DFT results

Q: What does r2SCAN meta-GGA give for the (0001) surface of K2Si2B6O [R-3m]?
A: The IP is 2.92 eV.

Task: estimate the r2SCAN meta-GGA result for the (001) surface of tetragonal ZrOS [P4/nmm].
Answer: IP 6.97 eV

Q: What does r2SCAN meta-GGA give for AlCOY(101̄0) surface [P6₃mc]?
A: The IP is 3.80 eV.

Q: What does r2SCAN meta-GGA give for H₆Na₂Si(0001) surface [P3̄m1]?
A: The IP is 3.96 eV.

Task: estimate the r2SCAN meta-GGA result for orthorhombic lithium manganese dioxide(010) surface.
Answer: IP 4.71 eV

Q: What does r2SCAN meta-GGA give for Au₂Cs₂Hg(110) surface [I4/mmm]?
A: The IP is 3.52 eV.

Q: What does r2SCAN+rVV10 give for Ca₂S₄Zr(111) surface [Pbam]?
A: The IP is 5.56 eV.

Q: What does r2SCAN meta-GGA give for As₇Cs₃(100) surface [F4̄3m]?
A: The IP is 3.61 eV.

Q: What does r2SCAN meta-GGA give for MgMn₂O₂P₂Sr₂(103) surface [I4/mmm]?
A: The IP is 3.05 eV.

Q: What does r2SCAN meta-GGA give for Nowotny–Juza lithium zinc phosphide(110) surface?
A: The IP is 4.17 eV.

Q: What does r2SCAN meta-GGA give for fluorite-type strontium dichloride(111) surface?
A: The IP is 7.58 eV.

Task: estimate the r2SCAN meta-GGA result for CoNa₂NiO₄(121) surface [P2/c].
Answer: IP 3.99 eV